Q: What does PET-OMAD-S (machine-learned potential) give for W2Al2S7O [Imm2] (remark: doubtful: the cell and its end members may not have kept one structure)?
A: The energy of mixing from WAlO4 and WAlS4 in the Cmmm structure is 45.42 meV/atom.